Computed values

derived from the Bethe-Salpeter equation (on r²SCAN's bands) and from G0W0 with the Bethe-Salpeter equation (from r²SCAN) predicts that (Te2S2)(SO3F)2 (P-1) has a ratio of the singlet-triplet splitting to the singlet's energy of 67 %.
derived from the Bethe-Salpeter equation (on r²SCAN's bands) and from G0W0 with the Bethe-Salpeter equation (from r²SCAN) gives GeTe2Se2S6O18F6 (P-1) a ratio of the singlet-triplet splitting to the singlet's energy of 73 %.
derived from the Bethe-Salpeter equation (on r²SCAN's bands) and from G0W0 with the Bethe-Salpeter equation (from r²SCAN) gives SbAs9Cl26 (P1) a ratio of the singlet-triplet splitting to the singlet's energy of 14 %.
derived from the Bethe-Salpeter equation (on r²SCAN's bands) and from G0W0 with the Bethe-Salpeter equation (from r²SCAN) gives (S4)(S6)(As4O6)2 (Cm) a ratio of the singlet-triplet splitting to the singlet's energy of 83 %.